Computed values

compound & space group & theory & result \\
\hline
AuSi$_{3}$Y$_{2}$ & #69 & r2SCAN & Y 4d orbital occupancy per atom 2.2; mean energy of the filled yttrium 4d states measured from the Fermi level -2.74 eV; Au 5d orbital occupancy per atom 9.5; mean energy of the filled gold 5d states measured from the Fermi level -6.31 eV; Si 3p orbital occupancy per atom 3.1; mean energy of the filled silicon 3p states measured from the Fermi level -4.14 eV \\
AcF$_{6}$H$_{2}$ & #12 & r2SCAN & F 2p orbital occupancy per atom 5.5; centroid of the occupied F 2p PDOS (E$_{VBM}$ = 0) -1.42 eV \\
AsC$_{2}$GaHf$_{4}$ & #187 & r2SCAN & Hf 5d orbital occupancy per atom 2.9; Ga 4s orbital occupancy per atom 1.2; mean energy of the filled gallium 4s states measured from the Fermi level -5.94 eV; Ga 4p orbital occupancy per atom 2.2; mean energy of the filled gallium 4p states measured from the Fermi level -2.10 eV; C 2p orbital occupancy per atom 3.3 \\
CaGa$_{4}$S$_{7}$ & #31 & r2SCAN & Ga 4s orbital occupancy per atom 1.0; centroid of the occupied Ga 4s PDOS (E$_{VBM}$ = 0) -7.19 eV; Ga 4p orbital occupancy per atom 1.7; S 3p orbital occupancy per atom 4.7; centroid of the occupied S 3p PDOS (E$_{VBM}$ = 0) -1.92 eV \\
CaLa$_{8}$Ru$_{4}$ & #12 & r2SCAN & La 5d orbital occupancy per atom 2.1; mean energy of the filled lanthanum 5d states measured from the Fermi level -1.63 eV; La 4f orbital occupancy per atom 0.2; mean energy of the filled lanthanum 4f states measured from the Fermi level -1.61 eV; Ru 4d orbital occupancy per atom 7.4; mean energy of the filled ruthenium 4d states measured from the Fermi level -1.94 eV \\
CuInNi$_{2}$ & #59 & r2SCAN & Ni 3d orbital occupancy per atom 9.0; mean energy of the filled nickel 3d states measured from the Fermi level -1.56 eV; Cu 3d orbital occupancy per atom 9.7; mean energy of the filled copper 3d states measured from the Fermi level -3.05 eV; In 5s orbital occupancy per atom 1.3; mean energy of the filled indium 5s states measured from the Fermi level -6.66 eV \\
Ba2HCl3 & Ibam & r²SCAN+rVV10 & Ba 5p orbital occupancy per atom 6.0; centroid of the occupied Ba 5p PDOS (E$_{VBM}$ = 0) -11.37 eV; H 1s orbital occupancy per atom 1.7; centroid of the occupied H 1s PDOS (E$_{VBM}$ = 0) -0.19 eV; Cl 3p orbital occupancy per atom 5.8; centroid of the occupied Cl 3p PDOS (E$_{VBM}$ = 0) -2.23 eV \\
BaVS3 & Cc & r2SCAN & Ba 5p orbital occupancy per atom 6.0; centroid of the occupied Ba 5p PDOS (E$_{VBM}$ = 0) -13.00 eV; V 3d orbital occupancy per atom 3.7; centroid of the occupied V 3d PDOS (E$_{VBM}$ = 0) -2.57 eV; S 3p orbital occupancy per atom 4.8; centroid of the occupied S 3p PDOS (E$_{VBM}$ = 0) -2.82 eV \\
Gd6WO12 & R-3 & r2SCAN & O 2p orbital occupancy per atom 4.9; centroid of the occupied O 2p PDOS (E$_{VBM}$ = 0) -1.98 eV \\
Fr2LiCeBr6 & Fm-3m & r²SCAN+U & Ce 5d orbital occupancy per atom 1.7; Ce 4f orbital occupancy per atom 1.2; centroid of the occupied Ce 4f PDOS (E$_{VBM}$ = 0) -0.16 eV; Br 4p orbital occupancy per atom 5.6; centroid of the occupied Br 4p PDOS (E$_{VBM}$ = 0) -2.31 eV \\
Zr4GaPN2 & P-6m2 & r2SCAN & P 3p orbital occupancy per atom 3.8; mean energy of the filled phosphorus 3p states measured from the Fermi level -3.59 eV; N 2p orbital occupancy per atom 4.1; mean energy of the filled nitrogen 2p states measured from the Fermi level -5.33 eV \\
Ag$_{2}$CuPd & #123 & r2SCAN & Pd 4d orbital occupancy per atom 9.5; mean energy of the filled palladium 4d states measured from the Fermi level -2.25 eV; Cu 3d orbital occupancy per atom 9.8; mean energy of the filled copper 3d states measured from the Fermi level -2.11 eV; Ag 4d orbital occupancy per atom 9.9; mean energy of the filled silver 4d states measured from the Fermi level -4.66 eV \\
C$_{10}$H$_{18}$FNO$_{3}$ & #4 & r²SCAN+rVV10 & C 2p orbital occupancy per atom 2.8; centroid of the occupied C 2p PDOS (E$_{VBM}$ = 0) -4.70 eV; H 1s orbital occupancy per atom 0.7; centroid of the occupied H 1s PDOS (E$_{VBM}$ = 0) -4.69 eV; O 2p orbital occupancy per atom 4.6; centroid of the occupied O 2p PDOS (E$_{VBM}$ = 0) -3.40 eV \\
Fe$_{4}$RuTa$_{5}$ & #123 & r2SCAN & Ta 5d orbital occupancy per atom 4.0; mean energy of the filled tantalum 5d states measured from the Fermi level -2.93 eV; Fe 3d orbital occupancy per atom 6.8; mean energy of the filled iron 3d states measured from the Fermi level -2.24 eV; Ru 4d orbital occupancy per atom 7.3; mean energy of the filled ruthenium 4d states measured from the Fermi level -3.55 eV \\
MnNi$_{2}$Te$_{3}$ & #11 & r²SCAN+rVV10 & Ni 3d orbital occupancy per atom 8.9; mean energy of the filled nickel 3d states measured from the Fermi level -2.01 eV; Mn 3d orbital occupancy per atom 5.6; mean energy of the filled manganese 3d states measured from the Fermi level -3.06 eV; Te 5s orbital occupancy per atom 1.9; mean energy of the filled tellurium 5s states measured from the Fermi level -11.67 eV \\
C$_{10}$H$_{18}$N$_{2}$O$_{3}$ & #4 & r²SCAN+rVV10 & C 2p orbital occupancy per atom 2.8; centroid of the occupied C 2p PDOS (E$_{VBM}$ = 0) -4.90 eV; H 1s orbital occupancy per atom 0.7; centroid of the occupied H 1s PDOS (E$_{VBM}$ = 0) -4.90 eV; O 2p orbital occupancy per atom 4.6; centroid of the occupied O 2p PDOS (E$_{VBM}$ = 0) -3.31 eV \\
CuSeF & C2/m & r²SCAN+rVV10 & Cu 3d orbital occupancy per atom 9.5; mean energy of the filled copper 3d states measured from the Fermi level -2.41 eV; Se 4p orbital occupancy per atom 4.0; mean energy of the filled selenium 4p states measured from the Fermi level -3.90 eV; F 2p orbital occupancy per atom 5.7; mean energy of the filled fluorine 2p states measured from the Fermi level -5.55 eV \\
C$_{12}$H$_{12}$O$_{6}$P$_{2}$Pb & #15 & r²SCAN+rVV10 & C 2p orbital occupancy per atom 2.9; centroid of the occupied C 2p PDOS (E$_{VBM}$ = 0) -3.72 eV; P 3p orbital occupancy per atom 1.3; centroid of the occupied P 3p PDOS (E$_{VBM}$ = 0) -5.26 eV; O 2p orbital occupancy per atom 5.0; centroid of the occupied O 2p PDOS (E$_{VBM}$ = 0) -2.84 eV \\
Ru$_{5}$Si$_{2}$SnZr$_{2}$ & #127 & r2SCAN & Sn 5p orbital occupancy per atom 2.6; mean energy of the filled tin 5p states measured from the Fermi level -3.90 eV; Si 3p orbital occupancy per atom 2.6; mean energy of the filled silicon 3p states measured from the Fermi level -4.64 eV \\
Zr10In3Sb3 & P-62m & r2SCAN & Zr 4d orbital occupancy per atom 3.1; mean energy of the filled zirconium 4d states measured from the Fermi level -1.70 eV; In 5s orbital occupancy per atom 1.1; mean energy of the filled indium 5s states measured from the Fermi level -6.06 eV; In 5p orbital occupancy per atom 2.5; mean energy of the filled indium 5p states measured from the Fermi level -2.10 eV \\
Ni$_{4}$P$_{2}$Ta & #136 & r2SCAN & Ta 5d orbital occupancy per atom 4.3; mean energy of the filled tantalum 5d states measured from the Fermi level -3.13 eV; Ni 3d orbital occupancy per atom 8.8; mean energy of the filled nickel 3d states measured from the Fermi level -2.43 eV; P 3p orbital occupancy per atom 3.8; mean energy of the filled phosphorus 3p states measured from the Fermi level -5.97 eV \\
Nb4VMn5 & P4/mmm & r2SCAN & Nb 4d orbital occupancy per atom 4.3; mean energy of the filled niobium 4d states measured from the Fermi level -2.72 eV; V 3d orbital occupancy per atom 3.9; mean energy of the filled vanadium 3d states measured from the Fermi level -1.90 eV; Mn 3d orbital occupancy per atom 5.9; mean energy of the filled manganese 3d states measured from the Fermi level -2.16 eV \\
Co$_{3}$La$_{2}$O$_{9}$Sr & #2 & r²SCAN+U & O 2p orbital occupancy per atom 5.0; centroid of the occupied O 2p PDOS (E$_{VBM}$ = 0) -2.72 eV \\
Ga$_{2}$Rh$_{3}$Zr & #164 & r2SCAN & Ga 4p orbital occupancy per atom 2.2; mean energy of the filled gallium 4p states measured from the Fermi level -4.21 eV \\
Ag$_{2}$BiGa$_{2}$ & #127 & r2SCAN & Ag 4d orbital occupancy per atom 9.8; mean energy of the filled silver 4d states measured from the Fermi level -5.24 eV; Ga 4s orbital occupancy per atom 1.6; mean energy of the filled gallium 4s states measured from the Fermi level -5.53 eV; Ga 4p orbital occupancy per atom 2.0; mean energy of the filled gallium 4p states measured from the Fermi level -3.66 eV \\
Ru$_{3}$Sc$_{4}$Si & #123 & r2SCAN & Sc 3d orbital occupancy per atom 1.8; mean energy of the filled scandium 3d states measured from the Fermi level -1.92 eV; Ru 4d orbital occupancy per atom 7.5; mean energy of the filled ruthenium 4d states measured from the Fermi level -1.79 eV; Si 3p orbital occupancy per atom 3.1; mean energy of the filled silicon 3p states measured from the Fermi level -2.89 eV \\
InLi$_{2}$O$_{4}$Rh & #10 & r2SCAN & O 2p orbital occupancy per atom 5.0; centroid of the occupied O 2p PDOS (E$_{VBM}$ = 0) -3.82 eV \\
Ba$_{5}$Ga$_{2}$Sb & #140 & r2SCAN & Sb 5s orbital occupancy per atom 1.8; mean energy of the filled antimony 5s states measured from the Fermi level -8.85 eV; Sb 5p orbital occupancy per atom 4.9; mean energy of the filled antimony 5p states measured from the Fermi level -2.12 eV \\
CuGd$_{2}$Ni$_{2}$ & #71 & r2SCAN & Gd 5d orbital occupancy per atom 2.3; mean energy of the filled gadolinium 5d states measured from the Fermi level -2.32 eV; Gd 4f orbital occupancy per atom 7.0; mean energy of the filled gadolinium 4f states measured from the Fermi level -5.20 eV; Ni 3d orbital occupancy per atom 8.9; mean energy of the filled nickel 3d states measured from the Fermi level -1.91 eV \\
C$_{12}$H$_{13}$Fe$_{2}$NO$_{6}$S$_{2}$ & #2 & r²SCAN+rVV10 & N 2p orbital occupancy per atom 3.5; centroid of the occupied N 2p PDOS (E$_{VBM}$ = 0) -4.12 eV; H 1s orbital occupancy per atom 0.7; centroid of the occupied H 1s PDOS (E$_{VBM}$ = 0) -4.91 eV; Fe 3d orbital occupancy per atom 6.9; centroid of the occupied Fe 3d PDOS (E$_{VBM}$ = 0) -1.98 eV \\
C$_{12}$H$_{12}$CuN$_{10}$O$_{6}$ & #2 & r²SCAN+rVV10 & N 2p orbital occupancy per atom 2.9; centroid of the occupied N 2p PDOS (E$_{VBM}$ = 0) -5.65 eV; H 1s orbital occupancy per atom 0.7; centroid of the occupied H 1s PDOS (E$_{VBM}$ = 0) -5.88 eV \\
Y4Ag3Al & Pmm2 & r2SCAN & Y 4d orbital occupancy per atom 2.0; mean energy of the filled yttrium 4d states measured from the Fermi level -1.64 eV; Ag 4d orbital occupancy per atom 9.7; mean energy of the filled silver 4d states measured from the Fermi level -5.34 eV; Al 3p orbital occupancy per atom 2.6; mean energy of the filled aluminum 3p states measured from the Fermi level -1.70 eV \\